Simulation summary

Ag_i point defect near the interface of a-HfO2 on a-InGaZn4O7, 3.7 Å into the amorphous InGaZn4O7 from interface 2, bonded to 4 O at charge +5, bonded to 3 O + 3 Zn at charge +1 | HSE06 (remark: one site in one model; a metastable level; includes a wider rearrangement of the stack; the defect moves or rebonds away from this site; its depth differs with its charge) | defect level (+4/+1) above EV of a-InGaZn4O7 1.01 eV